Calculations on GeLaRu2Si (I4mm) with PET-OMat-S (machine-learned potential) yield an elastic stiffness coefficient c44 of 64.78 GPa, a Poisson's ratio νH in the Hill approximation of 0.264, a longitudinal acoustic velocity (polycrystalline average) of 5.141 km s⁻¹, an isotropic aggregate VS of 2.913 km s⁻¹ and a Debye temperature from elastic constants of 364.7 K.
With MACE-MPA-0 (machine-learned potential), we obtain for InScB2Sb4 (I-42m) (remark: doubtful: it relaxed to a cell whose proportions differ from the given one's by over 8%) an elastic stiffness coefficient c44 of 4.33 GPa and a Poisson's ratio νH in the Hill approximation of 0.395.
Calculations on Ta2Ni3Rh (R-3m) with HSE yield an elastic stiffness coefficient c44 of 100.5 GPa, a Poisson's ratio νH in the Hill approximation of 0.332, a longitudinal acoustic velocity (polycrystalline average) of 5.271 km s⁻¹, an isotropic aggregate VS of 2.642 km s⁻¹ and a Debye temperature from elastic constants of 372.6 K.
With PET-OMat-S (machine-learned potential), we obtain for Mg2AuNi (P4/mmm) an elastic stiffness coefficient c44 of 65.16 GPa, a Poisson's ratio νH in the Hill approximation of 0.359, a longitudinal acoustic velocity (polycrystalline average) of 3.894 km s⁻¹, an isotropic aggregate VS of 1.825 km s⁻¹ and a Debye temperature from elastic constants of 242.5 K.